* GeSiO4 in Cmmm, #65: DFT-r2SCAN calculated bandgap 3.4 eV
* BaBiO2Br in I4mm: SCAN calculated bandgap 2.1 eV
* edgarbaileyite (Hg6Si2O7): HSEsol calculated bandgap 2.1 eV
* CaMg2Sb2 in P-3m1, #164: r²SCAN+rVV10 calculated bandgap 1.1 eV
* 2H-ZnS, (10-10) face, film thickness 6.7 Å: PBE0@PBE calculated bandgap 4.2 eV; vs measured: bulk ZnS (2H, P63mc): band gap 3.91 eV (2 K, gap at Gamma)
* Rb2MgZnF6 in P4/mmm, #123: HSE06@PBE calculated bandgap 7.1 eV
* MgSn3O4 in I4mm, #107: DFT (LDA) calculated bandgap 1.3 eV
* InAlGa3N5 in P2/m, #10: AM05 calculated bandgap 0.6 eV
* Ta4CoNi in I422, #97: DFT-r2SCAN calculated bandgap 0.0 eV
* PtPd2Ni3Si3 in Amm2, #38, (010) face, film thickness 15.9 Å: DFT-PBEsol calculated bandgap 0.0 eV
* AlInO3 in R3c: B3LYP calculated bandgap 4.5 eV
* Ti3GeN4O2 in P1, #1: AM05 calculated bandgap 2.2 eV